First-principles data

DFT (r2SCAN) predicts that cubic Ba2HfFeO6 (Fm-3m) has a N(E) within ~0.2 eV of EF of 0.151 states/eV per atom, a spin polarisation in the vicinity of the Fermi level of 100 % and a maximum atom-resolved spin moment of 3.486 μ_B.
vdW-DF predicts that rhombohedral GaAuBi2 (R3m) has an elastic Debye temperature θD of 72.74 K.
DFT (PBEsol) predicts that monoclinic Cu2CdSiSTe2Se (Cm) ([100], [010] shear strain component = +2.4%) has a lowest q = 0 optical phonon frequency ν_opt (minus sign if imaginary) of 39.93 cm⁻¹.
DFT (PBEsol) gives LiLa2AuO2Te2 (P-4m2) a calculated direct gap Eg,dir of 1.285 eV.
PBEsol+D3(BJ) predicts that ZnGa2SSe3 (P1) has a CBM effective mass of 0.15 mₑ.
DFT (PBEsol) gives ScCdSn (Cmcm) a N(E) within ~0.4 eV of EF of 0.494 states/eV per atom and a frequency of the highest optical mode at Γ in the computed cell of 203.7 cm⁻¹.
hybrid DFT (HSE06) predicts that monoclinic B3PAsSb (Cm) (uniaxial strain ∥ [100]: +1.6%) has a calculated energy band gap of 1.2 eV.
DFT (PBEsol) predicts that tetragonal MgAg2SnS4 (P-42m) (under biaxial strain of -2% in the (001) plane) has a lowest q = 0 optical phonon frequency ν_opt (minus sign if imaginary) of 17.36 cm⁻¹.
DFT (LDA) predicts that rhombohedral Sn3Si4C3 (R3m) (under biaxial strain of +1% in the (0001) plane) (remark: doubtful) has a N(E) within ~0.2 eV of EF of 0.206 states/eV per atom.
DFT (PBEsol) gives In7AlAs8 (F-43m) a lowest q = 0 optical phonon frequency ν_opt (minus sign if imaginary) of 40.49 cm⁻¹, a directionally averaged lattice thermal conductivity κL at 300 K of 14.03 W/m·K and a direction-averaged lattice contribution to the thermal conductivity at 300 K with every element isotopically pure of 14.05 W/m·K.
DFT (LDA) gives NiIn2 (Fm-3m) (on the lattice of PdIn2) a magnetic moment per atom of 0.0 μ_B/atom.
Measurements on Se (P3121) find a band gap of 1.74 eV (hexagonal, 300 K, direct). r2SCANh predicts that trigonal Se has a calculated energy band gap of 1.6 eV.